{"compound": "amorphous InGaZnO4 quenched at 3 K/ps", "system": "Zn atom (bonded to 4 O; 3.31 Å from the defect) at an O vacancy holding one H (charge -1; as H on metal; the missing O was bonded to 1 In, 1 Ga and 2 Zn; nearest metals Zn at 1.6 Å, Zn at 1.9 Å, Ga at 2.2 Å, In at 2.6 Å and Ga at 3.0 Å)", "method": "LAK on r2SCAN geometries", "remark": "such values missed their lab check; a learned potential made the glass; metals trap two of the electrons, and in HSE06 such forms are almost never as stable as charge +1; the sign means little, as η is near 1", "⁶⁷Zn NMR quadrupolar coupling parameter C_Q [MHz]": 25.5}
{"compound": "amorphous In-Ga-Zn-O (In:Ga:Zn = 2:1:3)", "system": "Zn atom (bonded to 4 O at 1.92 to 2.04 Å), defect-free, quenched sample 2", "method": "DFT (r2SCAN)", "remark": "such values missed their lab check; a learned potential made the glass", "⁶⁷Zn NMR quadrupolar coupling parameter C_Q [MHz]": 15.8, "asymmetry ηQ of the quadrupole coupling tensor": 0.81}
{"compound": "indium zinc oxide (amorphous, 1 In per 3 Zn)", "system": "Zn atom (bonded to 4 O; 3.57 Å from the defect) at an O vacancy holding one H (charge -1; as H on metal; the missing O was bonded to 1 In and 3 Zn; nearest metals Zn at 1.5 Å, Zn at 1.8 Å, In at 2.0 Å, Zn at 2.5 Å and Zn at 3.1 Å)", "method": "HSE06 on r2SCAN geometries", "remark": "such values missed their lab check; a learned potential made the glass; it may ionize in a larger cell; metals trap two of the electrons, and in HSE06 such forms are almost never as stable as charge +1", "⁶⁷Zn NMR quadrupolar coupling parameter C_Q [MHz]": 15.7}
{"compound": "amorphous In-Ga-Zn-O (In:Ga:Zn = 1:1:2)", "system": "Zn atom (bonded to 4 O; 2.88 Å from the defect) at interstitial H (charge -1; as a hydroxyl; nearest metals Zn at 2.5 Å, Zn at 2.5 Å, Zn at 2.6 Å, Ga at 2.7 Å and In at 2.8 Å)", "method": "HSE06 on r2SCAN geometries", "remark": "such values missed their lab check; a learned potential made the glass; metals trap two of the electrons, and in HSE06 such forms are almost never as stable as charge +1; includes a lasting rearrangement of the glass", "⁶⁷Zn NMR quadrupolar coupling parameter C_Q [MHz]": -28.8}
{"compound": "amorphous In-Ga-Zn-O (In:Ga:Zn = 1:3:6)", "system": "Zn atom (bonded to 4 O at 1.92 to 2.13 Å), defect-free, quenched sample 4", "method": "LAK on r2SCAN geometries", "remark": "such values missed their lab check; a learned potential made the glass", "⁶⁷Zn NMR quadrupolar coupling parameter C_Q [MHz]": 38.2}
{"compound": "amorphous In-Ga-Zn oxide (In:Ga:Zn = 1:1:4)", "system": "Zn atom (bonded to 4 O at 1.95 to 2.07 Å), defect-free, quenched sample 4", "method": "HSE06 on r2SCAN geometries", "remark": "such values missed their lab check; a learned potential made the glass; the sign means little, as η is near 1", "⁶⁷Zn NMR quadrupolar coupling parameter C_Q [MHz]": -16.1}
{"compound": "amorphous In-Ga-Zn-O (In:Ga:Zn = 1:3:2)", "system": "Zn atom (with a share of the trapped electrons; neighbours O at 1.96, 2.05 and 2.07 Å; nearest metal In at 2.67 Å; 2.99 Å from the defect) at interstitial H (charge -1; as a hydroxyl; nearest metals Ga at 2.4 Å, Zn at 2.6 Å, In at 2.9 Å, Zn at 3.0 Å and Zn at 3.0 Å)", "method": "LAK on r2SCAN geometries", "remark": "such values missed their lab check; a learned potential made the glass; metals trap two of the electrons, and in HSE06 such forms are almost never as stable as charge +1; includes a lasting rearrangement of the glass", "⁶⁷Zn NMR quadrupolar coupling parameter C_Q [MHz]": -17.7, "asymmetry ηQ of the quadrupole coupling tensor": 0.64}
{"compound": "indium zinc oxide (amorphous, 1 In per 5 Zn)", "system": "Zn atom (bonded to 4 O; 3.29 Å from the defect) at interstitial H (charge -1; as a hydroxyl; nearest metals Zn at 2.4 Å, Zn at 2.5 Å, Zn at 2.5 Å, Zn at 2.6 Å and Zn at 2.7 Å)", "method": "LAK on r2SCAN geometries", "remark": "such values missed their lab check; a learned potential made the glass; metals trap two of the electrons, and in HSE06 such forms are almost never as stable as charge +1; includes a lasting rearrangement of the glass", "⁶⁷Zn NMR quadrupolar coupling parameter C_Q [MHz]": 13.4}
{"compound": "amorphous In-Ga-Zn-O (In:Ga:Zn = 5:1:6)", "system": "Zn atom (bonded to 4 O at 1.89 to 2.12 Å), defect-free, quenched sample 3", "method": "DFT (r2SCAN)", "remark": "such values missed their lab check; a learned potential made the glass", "⁶⁷Zn NMR quadrupolar coupling parameter C_Q [MHz]": 27.5, "asymmetry ηQ of the quadrupole coupling tensor": 0.70}
{"compound": "amorphous In-Ga-Zn oxide (In:Ga:Zn = 2:3:1)", "system": "Zn atom (bonded to 5 O; to 4 O without the defect; 3.55 Å from the defect) at interstitial H (charge +1; as a hydroxyl; nearest metals Ga at 2.4 Å, In at 2.6 Å, In at 2.9 Å, Zn at 3.0 Å and Ga at 3.1 Å)", "method": "HSE06 on r2SCAN geometries", "remark": "such values missed their lab check; a learned potential made the glass; includes a lasting rearrangement of the glass", "⁶⁷Zn NMR quadrupolar coupling parameter C_Q [MHz]": 17.8}
{"compound": "amorphous In-Ga-Zn oxide (In:Ga:Zn = 3:1:2)", "system": "Zn atom (bonded to 4 O at 1.90 to 2.02 Å), defect-free, quenched sample 3", "method": "LAK on r2SCAN geometries", "remark": "such values missed their lab check; a learned potential made the glass", "⁶⁷Zn NMR quadrupolar coupling parameter C_Q [MHz]": 17.7}
{"compound": "amorphous In-Ga-Zn-O (In:Ga:Zn = 4:1:1)", "system": "Zn atom (bonded to 5 O at 1.93 to 2.31 Å), defect-free, quenched sample 1", "method": "DFT (r2SCAN)", "remark": "such values missed their lab check; a learned potential made the glass", "⁶⁷Zn NMR quadrupolar coupling parameter C_Q [MHz]": -20.3, "asymmetry ηQ of the quadrupole coupling tensor": 0.32}
{"compound": "amorphous In-Zn oxide (In:Zn = 1:2)", "system": "Zn atom (bonded to 4 O; 3.43 Å from the defect) at an O vacancy holding one H (charge +1; as H on metal; the missing O was bonded to 2 In and 2 Zn; nearest metals Zn at 2.0 Å, Zn at 2.1 Å, In at 2.1 Å, In at 2.4 Å and Zn at 3.4 Å)", "method": "DFT (r2SCAN)", "remark": "such values missed their lab check; a learned potential made the glass; the sign means little, as η is near 1", "⁶⁷Zn NMR quadrupolar coupling parameter C_Q [MHz]": -16.5, "asymmetry ηQ of the quadrupole coupling tensor": 0.92}
{"compound": "amorphous In-Ga-Zn-O (In:Ga:Zn = 4:2:3)", "system": "Zn atom (bonded to 4 O at 1.92 to 2.06 Å), defect-free, quenched sample 5", "method": "HSE06 on r2SCAN geometries", "remark": "such values missed their lab check; a learned potential made the glass", "⁶⁷Zn NMR quadrupolar coupling parameter C_Q [MHz]": 21.5}